Compound, Space group, Method, Result, expt.
cupric pyrophosphate, Fdd2, r2SCAN, magnetic moment 0.00 μB/atom, -
Bi3Sb5Te3Se9, P2_1/m, r2SCAN+rVV10, enthalpy of formation -0.29 eV atom⁻¹, -
Nb3Rh2As2 (niobium rhodium arsenide), Pmc2_1, r2SCAN+rVV10, enthalpy of formation -0.62 eV atom⁻¹, -
CrF3, R-3c, r2SCAN+U, largest atomic magnetic moment 2.40 Bohr magnetons; saturation magnetization 0.00 T; energy gain of the FM state over the most stable alternative spin configuration -7 meV per magnetic atom, "ordered moment 3 μB (rhombohedral VF3 type, for Cr, neutron diffraction)"
AcNbO4 (actinium niobium oxide), I4_1/a, r2SCAN, magnetic moment 0.00 μB/atom, -
Cu3Ga2Sb3 (copper gallium antimonide), Imm2, r2SCAN+rVV10, average volume per atom 21.4 Å^3/atom, -
MnNb4Te4 (manganese niobium telluride), Ibam, r2SCAN+rVV10, largest atomic magnetic moment 1.99 Bohr magnetons; saturation magnetization 0.00 T; absolute spin polarisation at the Fermi level 0.00 %; energy gain of the FM state over the most stable alternative spin configuration -18 meV per magnetic atom, -
CoV2N3 (cobalt vanadium nitride), R-3m, PBEsol, enthalpy of formation -0.85 eV atom⁻¹, -